DFT results

TASK run on N at a regular Si–Si bond near the interface of SiO2 on Si0.75Ge0.25(001) held at the Si lattice constant by strain, 1.6 Å from interface 1 on the Si0.75Ge0.25 side (remark: one site in one model; the defect moves or rebonds away from this site; its rebonding leaves an atom further out short of a bond; the same calculation in HSE06 missed its lab check) finished: energy of the +1/-1 transition level relative to the valence-band edge of Si0.75Ge0.25 = 0.44 eV